DFT results

## titanium niobium nitride TiNb₇N₈ [Pmm2], Ta dopant on a Nb site (Ta_Nb) (site 5 of 5), dopant: Ta, 14.3%
DFT (r2SCAN) results
lattice constant a: 2.963 Å
cell parameter along the b axis: 11.06 Å
length of lattice vector c: 5.136 Å
average distance from the impurity site to the 6 nearest atoms: 2.198 Å
relative change in mean atomic volume: -0.011 %

## B2 NiMn [Pm-3m], (110) surface, 8.3 Å film
vdW-DF-cx results
net spin moment: 2.15 μB/atom

## In₅P₄As [R3m]
DFT (r2SCAN) results
reciprocal of the direction-averaged inverse hole effective mass: 0.150 m₀

## CaFCl [P63/mmc], Sc substituting for Ca, 1 in 8
DFT (r2SCAN) results
substitution energy E_sub: 2.13 eV

## cadmium mercury zinc telluride CdHg₂Zn₂Te₅ [Cm], (010) facet, slab thickness = 4.4 Å
DFT (LDA) results
calculated bandgap energy: 1.71 eV

## Sb₂Se₂Te [R3̄m], two-dimensional structure, 1 monolayer
SevenNet-l3i5+D3(BJ) (machine-learned potential) results
cleavage energy Ecl: 0.43 J/m²

## LiSrAlIn₂P₄ [P4̄2m]
PET-OMat-S (machine-learned potential) results
E_form: -0.49 eV per atom

## zinc-blende aluminium phosphide [F4̄3m], (110) facet, slab thickness = 7.8 Å
DFT (PBE) results
surface energy γ: 0.89 J/m²